Computed values

Task: estimate the DFT-r2SCAN result for AlN (aluminum nitride) (P6₃mc) (wurtzite structure, in compression along [0001], other stresses relaxed).
Answer: transverse strain ε⊥ orthogonal to [21̄1̄0] and the load under an applied compressive strain of 9% 2.5 %, transverse strain ε⊥ orthogonal to [21̄1̄0] and the load under an applied compressive strain of 9.5% 2.7 % and transverse strain ε⊥ orthogonal to [21̄1̄0] and the load under an applied compressive strain of 10% 2.9 %

Task: estimate the DFT-r2SCAN result for Ge (germanium) (Fd3̄m) (in tension along [221], other stresses relaxed).
Answer: transverse strain along [11̄0] at 1% tensile strain -0.1 %, transverse strain along [11̄0] at 2.5% tensile strain -0.1 %, transverse strain along [11̄0] at 5% tensile strain -0.2 %, transverse strain along [11̄0] at 7.5% tensile strain -0.3 %, transverse strain along [11̄0] at 10% tensile strain -0.2 % and transverse strain along [11̄0] at 12.5% tensile strain -0.3 %

Task: estimate the DFT-r2SCAN result for GaAs (gallium arsenide) (F4̄3m) (in tension along [111], other stresses relaxed).
Answer: transverse strain along [11̄0] at 1% tensile strain -0.2 %, transverse strain along [11̄0] at 2.5% tensile strain -0.4 %, transverse strain along [11̄0] at 5% tensile strain -0.7 %, transverse strain along [11̄0] at 7.5% tensile strain -1.0 %, transverse strain along [11̄0] at 10% tensile strain -1.2 % and transverse strain along [11̄0] at 12.5% tensile strain -1.3 %